Within HSE06 band edges on the r²SCAN+rVV10 line-up, (001)-oriented polar orthorhombic Hf₀.₅Zr₀.₅O₂ (space group Pca2_1) between short-circuited titanium-terminated TiN(111) electrodes (8 cation planes thick, ordered alloy, rock-salt TiN strained to fit the film, abrupt single-domain model, polarization counted from cubic fluorite, with 1/2 O removed and 1/2 F added for each outermost cation at its top interface, polarized toward the top interface) (remark: this method missed its lab check) is found to have an electron barrier (interface that the polarization points away from) of 1.34 eV, an electron barrier (interface that the polarization points toward) of 1.20 eV, a hole barrier (interface that the polarization points away from) of 4.43 eV and a hole barrier (interface that the polarization points toward) of 4.58 eV.
P interstitial in a-TiB₂ (relaxed from the largest voids, mean over sites) was studied in r2SCAN (remark: this method missed its lab check; a learned potential made the glass; the glass settled further at some sites; an estimate, as the glass settled further at some sites; single hops understate the barrier to diffusion), where its solution energy at the easiest hop's saddle (against bulk P) equals 1.54 eV.
an MFM capacitor of wurtzite-structure Al₀.₆₇Sc₀.₃₃N (0001) on Pt(111) and under W(110), with the electrodes shorted (8 cation planes thick, ordered alloy with zigzag chains of the rarer cation, fcc Pt and bcc W strained to fit the film, abrupt single-domain model, polarized away from the top interface) was studied in PBEsol with a finer k-mesh on r²SCAN+rVV10 geometries (remark: the same calculation in HSE06 missed its lab check; an electrode reconstructed), where its electron barrier (interface that the polarization points away from) equals 0.79 eV, its electron barrier (interface that the polarization points toward) equals 1.88 eV, its hole barrier (interface that the polarization points away from) equals 2.13 eV and its hole barrier (interface that the polarization points toward) equals 1.03 eV.
A C atom (bonded to 3 H and N; 2.0 Å above the adsorbate-free surface's top heavy atom; one of 2 alike) of intact adsorbed HfCp(NMe2)3 on hydroxylated anatase TiO₂(001) surface (4.7 terminal OH/nm²) (coverage 0.78 per nm²) was studied in HSE06 ΔSCF on r²SCAN+rVV10 geometries (remark: its lab check passed, but had no case like this; the real surface's full reconstruction is left out; at best metastable, as a reacted form is lower), where its core-level C 1s binding energy (from the vacuum level of the adsorbate-free surface, calibrated to one measured line) equals 290.31 eV.
Within PBE0-D3(BJ)/SMD//B3LYP-D4, the wet hydrolysis step breaking the Si–C bond of Si(OH)₃–CF₃, a low-k film cluster model with or without prior plasma exposure (3 further explicit waters, in pure water, associative path) (remark: this method missed its lab check) is found to have a Gibbs energy of the reactant complex relative to the separated reactants (25 °C) of 1.2 kJ/mol, a Gibbs energy of the first transition state relative to the separated reactants (Si-O forms, 25 °C) of 29.8 kJ/mol, a Gibbs energy of the intermediate relative to the separated reactants (adduct, 25 °C) of 25.1 kJ/mol, a Gibbs energy of the second transition state relative to the separated reactants (Si-C breaks and 2 H transfers, 25 °C) of 97.9 kJ/mol and a Gibbs energy of the product complex relative to the separated reactants (25 °C) of -102.1 kJ/mol.
A C atom (in C6H18HfN3; bonded to 3 H and N; C-N 1.45 Å) of the adsorbed product of the step Hf(NMe2)4 → Hf(NMe2)3* + NMe2* on bare Mo(110) (coverage 0.89 per nm²) was studied in r²SCAN ΔSCF on r²SCAN+rVV10 geometries (remark: not checked against measurements; the product may have lower forms; the hole is probably overscreened in this small cell; a charge-transfer final state, so the main line may lie higher), where its core-level C 1s binding-energy shift (relative to C bonded to 3 H and N in gaseous Hf(NMe2)4, a mean over 8 such atoms, after adding the adsorbate-free surface's work function) equals -0.39 eV and its final-state (screening) part of the C 1s shift (relative to C bonded to 3 H and N in gaseous Hf(NMe2)4, a mean over 8 such atoms, after adding the adsorbate-free surface's work function) equals -1.71 eV.
Within r2SCAN, wurtzite GaN co-doped with Ca (8.33% of cation sites) and Si (8.33% of cation sites) ((0001) film at 0% biaxial strain, one quasi-random Ga40Ca4Si4N48 cell, uniform polarization reversal through the layered hexagonal structure) (remark: not checked against measurements) is found to have a switching barrier of 542.0 meV per formula unit, an energy of the reversed state relative to the start, with the dopants left in place of 0.6 meV per formula unit and a spontaneous polarization (half the charge switched along c) of 131.8 μC/cm².
Within HISS, a near-interface Si dangling bond backed by three Si, SiO₂ on Si(001) (0.7 Å into the Si from interface 2, total charge 0, reaction: Si-H → bare Si + H in a nearby bond) (remark: one path at one site in one model; the products have a lower arrangement; the same calculation in HSE06 missed its lab check) is found to have a reverse barrier of 0.38 eV and a reaction energy (final less initial state) of 2.20 eV.
Within harmonic transition-state theory on rev-vdW-DF2, the reaction Ni(dmap)2* → Ni(dmap)* + dmap* on Ni/Si-terminated NiSi(010) (axes b < a < c) (dmap: 1-dimethylamino-2-propoxide) (remark: this method missed its lab check on barriers) is found to have a log10 of the forward rate constant in s⁻¹ (200 °C) of 12.2, a log10 of the forward rate constant in s⁻¹ (300 °C) of 12.2, a log10 of the forward rate constant in s⁻¹ (400 °C) of 12.3, a log10 of the backward rate constant in s⁻¹ (300 °C, per site at unit coverages) of -5.2 and a log10 of the reaction probability per collision from the gas (300 °C) of 0.0.
Within optB86b-vdW on r²SCAN geometries, La_Cu in CuAl₂ [I4/mcm] (rich limits set by the pure elements or spontaneous vacancies, ignoring other compounds) (remark: not checked against measurements; the whole cell distorts, so it may depend on the cell's size) is found to have a solution energy (Cu-rich, La from bulk La) of 2.70 eV and a solution energy (Al-rich, La from bulk La) of 2.22 eV.
Within r²SCAN+rVV10, an N atom (in C7H11NZr; bonded to 2 C and Zr, and to Hf of the surface) of the adsorbed product of the step O-H* + O-Zr(C5H5)(NMe2)2* → (O)2Zr(C5H5)(NMe2)* + HNMe2 (earlier: ZrCp(NMe2)3 binds at O-H and loses NMe2 as HNMe2) on hydroxylated monoclinic HfO₂(1̄11) surface (2.3 terminal OH/nm², 2.3 bridging OH/nm²) (coverage 0.76 per nm²) (remark: the product may have lower forms) is found to have a shortest bond length N-C of 1.46 Å, a longest bond length N-C of 1.47 Å, a bond length N-Zr of 2.29 Å, a bond length N-Hf (to the surface) of 2.32 Å and a height above the adsorbate-free surface's top heavy atom of 0.7 Å.
Within r²SCAN on HSE06 geometries, Au_Ga in GaN (charge 0, spin 1, about Cs symmetry, nucleus: N with 3 Ga at 1.88 to 1.93 Å and 1 Au at 2.12 Å, 2.12 Å from the atom with the most spin, mean of 2 alike) (remark: the ground state is unsure; in a test radical the isotropic part was over 25% off the all-electron value) is found to have an isotropic ¹⁴N hyperfine coupling a of 6.04 MHz and an axial ¹⁴N hyperfine coupling b (A∥ = a + 2b) of 3.15 MHz.
one HCl molecule on free-standing monolayer h-BN with a 13-atom hole (the three rings about one B) whose 9 rim atoms each carry one H (at the transition state for passing through) was studied in r²SCAN+rVV10 (remark: within the noise), where its harmonic wavenumber of the guest with the sheet held still (3rd highest mode) equals 99 cm-1, its harmonic wavenumber of the guest with the sheet held still (4th highest mode) equals 42 cm-1 and its harmonic wavenumber of the guest with the sheet held still (5th highest mode) equals 33 cm-1.
Within transition-state theory on rev-vdW-DF2//r²SCAN+rVV10, the reaction O-AlMeCl* + NH2 → O-AlCl(CH2)* + NH3 (hydrogen abstraction by a radical; following O-H* + AlMe2Cl → O-AlMeCl* + CH4; the grafted Al is bonded to one O and one OH of the surface) on α-cristobalite SiO2(101) with 4.9 single silanols per nm² (1.63 nm² cell) (remark: not checked against measurements; a lower path may exist; depends by tenths of an eV on whether the radical is hydrogen-bonded; depends on whether the radical takes a hydrogen bond) is found to have a log10 of the rate of crossing the barrier in s⁻¹ (from the gas at 1 Torr, per free site, 100 °C) of 3.0, a log10 of the rate of crossing the barrier in s⁻¹ (from the gas at 1 Torr, per free site, 200 °C) of 3.1, a log10 of the rate of crossing the barrier in s⁻¹ (from the gas at 1 Torr, per free site, 300 °C) of 3.1 and a log10 of the rate of crossing the barrier in s⁻¹ (from the gas at 1 Torr, per free site, 400 °C) of 3.2.
Within binary-encounter-Bethe (BEB) theory on G0W0 levels//ωB97X-D3(BJ), gaseous SiH3O (name: siloxy radical) (remark: this method missed its lab check) is found to have a peak total electron-impact ionization cross section of 5.61 Å².
Within rev-vdW-DF2, CH3OH adsorbed on Rh(111) precovered with 3.0 PF3 per nm² (1.01 nm² cell) is found to have a shortest bond from adsorbate O to surface Rh of 2.23 Å, a C-H bond length within the adsorbate of 1.10 Å, a C-O bond length within the adsorbate of 1.45 Å and a O-H bond length within the adsorbate of 0.98 Å.
Within PBEsol ΔSCF on r²SCAN+rVV10 geometries, a Ti atom (bonded to 4 F, and to Ru of the surface) of intact adsorbed TiF4 on uncovered (0001) face of ruthenium (coverage 0.99 per nm²) (remark: not checked against measurements; less sure for a transition metal in a compound) is found to have a core-level Ti 2p3/2 binding-energy shift (relative to Ti bonded to 4 F in gaseous TiF4, after adding the adsorbate-free surface's work function) of -6.08 eV.
Within harmonic transition-state theory on rev-vdW-DF2, the reaction SiH3CH3* → SiH2CH3* + H* on Ni-terminated δ-Ni2Si(100) (axes b < a < c) precovered with 13.4 Si per nm² (1.05 nm² cell) (remark: this method missed its lab check on clean surfaces' barriers; the surface itself rearranges) is found to have a log10 of the forward rate constant in s⁻¹ (200 °C) of 6.0, a log10 of the forward rate constant in s⁻¹ (300 °C) of 7.0, a log10 of the forward rate constant in s⁻¹ (400 °C) of 7.7, a log10 of the backward rate constant in s⁻¹ (300 °C, per site at unit coverages) of -3.2 and a log10 of the reaction probability per collision from the gas (300 °C) of -4.7.
A N_O-Hf_Al pair in sapphire (Al₂O₃) (charge +1, spin 1/2, about C1 symmetry, nucleus: Al with 5 O at 1.86 to 2.00 Å and 1 N at 1.91 Å, 1.91 Å from the atom with the most spin) was studied in PBEsol on HSE06 geometries (remark: the isotropic part lacks core polarization), where its isotropic ²⁷Al hyperfine coupling a equals -18.1 MHz and its axial ²⁷Al hyperfine coupling b (A∥ = a + 2b) equals 1.08 MHz.
ZnO with 8.33% cation-site Ca doping in the layered-hexagonal (h-BN-type) phase, layers held planar (clamped to the wurtzite phase's (0001) plane at -1% biaxial strain, one quasi-random Zn44Ca4O48 cell) was studied in PBEsol (remark: not checked against measurements), where its lattice constant a equals 3.240 Å and its lattice constant c equals 5.143 Å.
An O atom (bonded to 2 Zn at 1.93 to 2.03 Å, 1 Ga at 1.95 Å and 1 In at 2.04 Å; 2.6 Å from the defect's centre; 3.4 Å into the amorphous InGaZnO4 from the interface) at an O vacancy with added Cl (charge +1; 3.3 Å into the amorphous InGaZnO4 from the interface) in a stack of amorphous InGaZnO₄ capped with amorphous SiO₂ was studied in HSE06 ΔSCF (remark: atoms' shifts narrowly missed their lab check; one small model of the interface; includes a wider rearrangement of the stack), where its core-level O 1s binding-energy shift (relative to the mean line inside the amorphous InGaZnO4 without the defect) equals 1.05 eV.
Within r2SCAN, oxygen interstitial (O_i) in amorphous In-Zn oxide with In:Zn = 2:1 (at a site where it rests at charge 0 as a peroxide ion, with O bonded to In at 2.26 Å, In at 2.31 Å, In at 2.34 Å, and O bonded to In at 2.22 Å, In at 2.33 Å, Zn at 2.47 Å) (remark: a learned potential made the glass; not checked against measurements, and a related check on crystals missed; a single hole may be bound too weakly; one site in one model; includes a lasting rearrangement of the glass) is found to have a transition level below conduction band (0/-1) of 0.45 eV and a transition level above valence band (0/-1) of 0.49 eV.
Within PW6B95-D3(BJ)//ωB97X-D3(BJ) (ωB97X-V for some structures), the gas-phase oxygen transfer MoCp(CO)(NO) + N2O → MoOCp(CO)(NO) + N2 (remark: the same calculation in ωB97M-V missed its lab check on activation energies; a far lower saddle may exist) is found to have an activation enthalpy at 298 K (from separated reactants, singlet path) of 2.8 kJ/mol.
Within r²SCAN + transition-state theory, an O vacancy holding one H in amorphous In-Ga oxide (In:Ga = 2:1) (mean over sites) (remark: a learned potential made the glass; not checked against measurements; in r2SCAN it would probably ionise first at some sites) is found to have a log10 of the lowest-barrier hop's rate per second (charge +1, from H on metal to a hydroxyl, at 100 °C) of -1.3 and a log10 of the lowest-barrier hop's rate per second (charge +1, from H on metal to a hydroxyl, at 250 °C) of 2.8.